Computed values

hybrid DFT (HSE06) predicts that Ba substituting for Zr in monoclinic ZrO2 (space group P21/c, no. 14) (charge -1, spin 1/2, about C1 symmetry, nucleus: Zr with 7 O at 2.05 to 2.23 Å, 2.19 Å from the atom with the most spin) (remark: this charge is never the stable one; the isotropic part lacks core polarization) has an anisotropic component (A∥ − A_iso)/2 of the ⁹¹Zr hyperfine tensor of 0.31 MHz.